DFT results

| Compound | Symmetry | Case | Functional | Remark | Mean electron mass [m_e] |
|---|---|---|---|---|---|
| BaSrZr2O6 | P4/mmm | +0.8% uniaxial strain along [001] | PBEsol | - | 0.48 |
| SnSiO4 | P2 | - | PBE | - | 0.53 |
| Na2GeO3 | Cmc21 | +2.25% biaxial strain in the (001) plane, other dimensions held | r2SCAN+D3(BJ) | - | 0.43 |
| barium titanium tin oxide (Ba3Ti2SnO9) | Pmm2, orthorhombic | +1.5% uniaxial strain along [010] | PBEsol | - | 1.30 |
| nickel oxide | R-3m, rhombohedral | -2.4% uniaxial strain along [0001] | revPBE | doubtful: the k-points may have missed a band edge, or a crossing of bands | 1.01 |
| ordered In0.8Al0.2N | C2/m, monoclinic | -1% biaxial strain in the (001) plane | PBE+D3 | - | 0.11 |
| CaPbZr2O6 | Amm2 | - | RPBE | doubtful | 0.80 |
| ZrSi2O6 | C2, monoclinic | -1% uniaxial strain along [100] | PBE | - | 0.61 |
| AlBN2 | P-6m2 | at 2 GPa | PBE+D3(BJ) | - | 0.62 |
| gallium aluminum oxide (GaAlO3) | R3m, rhombohedral | +1.6% biaxial strain in the (11-20) plane, other dimensions held | WC | - | 0.28 |
| yttrium indium nitride (YIn2N3) | P-3m1, trigonal | - | PBEsol | - | 0.13 |
| Cs2InBiBrCl5 | I4mm, tetragonal | -2.25% uniaxial strain along [001], other dimensions held | PBE | - | 0.26 |
| ordered AlP0.5As0.5 | Pmn2_1, orthorhombic | - | rev-vdW-DF2 | doubtful | 0.34 |
| copper(I) selenide | Pn-3m, cubic | - | r2SCAN | - | 0.35 |
| AlBNP | P-6m2, hexagonal | - | LDA | - | 0.19 |
| strontium zirconium titanium oxide (Sr2ZrTiO6) | Amm2, orthorhombic | - | PBE+rVV10L | doubtful | 1.63 |
| CdBr2 | - | sheet | PBEsol | - | 0.35 |
| lanthanum yttrium oxide | P3m1, trigonal | -1.2% biaxial strain in the (0001) plane | TPSS | - | 1.05 |
| silver titanium fluoride (Ag5Ti2F13) | C2/m, monoclinic | +1.5% biaxial strain in the (001) plane | RPBE | doubtful | 2.94 |
| B3P2As | I-4m2, tetragonal | -1% uniaxial strain along [100] | r2SCAN+D3(BJ) | doubtful | 0.32 |
| sodium niobium selenide (NaNbSe2) | P6_3/mmc, hexagonal | +2.4% biaxial strain in the (0001) plane, other dimensions held | PBEsol | - | 0.56 |
| ZrSSe | - | sheet | PBEsol | doubtful | 0.40 |
| Al3B5N8 | Amm2, orthorhombic | at 2 GPa | r2SCAN+D3(BJ) | - | 0.54 |
| ScSb3SeTe5 | Cm, monoclinic | - | PBE+D3(BJ) | - | 0.24 |
| ScPb2TaO6 | Amm2 | - | TPSS | doubtful | 0.85 |
| Zn2CdSe3 | Cmc21 | on the lattice of Zn2CdS3 | LDA | - | 0.10 |
| beryllium cadmium mercury sulfide (BeCd2HgS4) | Pm, monoclinic | - | PBE | - | 0.15 |
| lithium tantalum niobium oxide (Li2TaNbO6) | C2, monoclinic | -2% uniaxial strain along [010] | PBEsol | - | 1.47 |
| NaBa4Sb3O | I4/mcm | - | r2SCAN | - | 0.50 |
| strontium lead tin oxide (SrPbSn2O6) | P4/mmm, tetragonal | - | PBE | - | 0.21 |
| lead titanium tin oxide (PbTi2SnO6) | P4/mmm, tetragonal | at 6 GPa | TPSS | doubtful | 0.65 |
| aluminum indium gallium oxide (Al2InGaO6) | P-6m2, hexagonal | at 6 GPa | PBEsol | - | 0.28 |